Simulation summary

## low-density a-InGaZnO4 (ρ = 5.53 g/cm³), O atom (bonded to 1 In and 2 Zn at 1.91 to 2.05 Å), defect-free quenched configuration #3
HSE06 on r2SCAN geometries results
remark: such values missed their lab check; a learned potential made the glass
nuclear quadrupole coupling constant C_Q of ¹⁷O: 5.22 MHz